K4ZrTe4 [P42/nmc], at 300 K | r2SCAN+rVV10 | lattice thermal conductivity κ<sub>L</sub> in the a direction: 0.55 W/(m·K) | κ<sub>L</sub>,b: 0.55 W/(m·K) | lattice thermal conductivity along the c axis: 0.42 W/(m·K)
Ba<sub>7</sub>SnB<sub>6</sub>O<sub>18</sub> [R-3], temperature: 300 K | DFT-r2SCAN | cubic anharmonicity of the forces at classical thermal amplitudes as a percentage of the harmonic term: 14 | Γ<sub>4ph</sub> as a percentage of Γ<sub>total</sub> for heat-carrying phonons: 13 | coherence contribution to lattice thermal conductivity in percent: 26
copper hafnium telluride (Cu<sub>4</sub>HfTe<sub>4</sub>) [I-42m], CB electrons | r2SCAN + SOC (remark: The undoped crystal's own electrons and holes change the coefficient by 10 μV/K or more up to 10¹⁸ per cm³ at 900 K, and the second set's often at heavier doping and lower temperature too. Those values hang on the gap, and on giving electrons and holes the same relaxation time. r2SCAN usually makes a gap too narrow. HSE06 gives these bands a gap of 1.88 eV) | Seebeck coefficient (1e+18 cm⁻³ doping, 300 K): -588 μV/K | Seebeck coefficient (1e+19 cm⁻³ doping, 300 K): -390 μV/K | Seebeck coefficient (1e+20 cm⁻³ doping, 300 K): -198 μV/K | Seebeck coefficient (1e+21 cm⁻³ doping, 300 K): -53 μV/K
Al<sub>2</sub>MgSiN<sub>4</sub> [I-42m], holes | HSE06 + SOC | Seebeck coefficient (1e+18 cm⁻³ doping, 600 K): 832 μV/K | Seebeck coefficient (1e+19 cm⁻³ doping, 600 K): 633 μV/K | Seebeck coefficient (1e+20 cm⁻³ doping, 600 K): 435 μV/K | Seebeck coefficient (1e+21 cm⁻³ doping, 600 K): 238 μV/K
magnesium tungsten oxide (MgW<sub>4</sub>O<sub>12</sub>) [P1] | r2SCAN+U and HSE06 | longitudinal piezoelectric e constant maximised over direction: 3.46 C m⁻² | effective d<sub>33</sub> along the optimum direction: 18.5 pC/N | max. shear d coefficient: 28.0 pC/N | magnitude of the hydrostatic piezoelectric coefficient d<sub>h</sub>: 6.5 pC/N | highest longitudinal piezoelectric coefficient g: 48.7 mV m/N | max. thickness-mode k²: 14.9 %
GaBa<sub>3</sub>S<sub>4</sub>Br [Pnma], temperature: 300 K | r2SCAN+rVV10 | median free path of the heat carriers: 17 nm | median phonon group velocity (heat-carrying modes): 2.0 km/s | median lifetime of the phonons responsible for heat conduction: 7.1 ps
RhOF [Pmmn], temperature: 600 K | r2SCAN+rVV10 | upper cut-off frequency enclosing 50% of the integrated spectral thermal conductivity κ(ω) for 100 nm grains: 139 cm⁻¹ | upper cut-off frequency enclosing 90% of the integrated spectral thermal conductivity κ(ω) for 100 nm grains: 250 cm⁻¹
FeTiP<sub>2</sub>O<sub>8</sub> [P2<sub>1</sub>/m] | r2SCAN+U and HSE06 | frequency ω of the strongest infrared-active mode: 990 cm⁻¹ | infrared intensity I<sub>IR</sub> of the strongest IR-active phonon: 2371 km/mol | total IR intensity: 12512 km/mol | highest polar longitudinal optical phonon frequency: 1299 cm⁻¹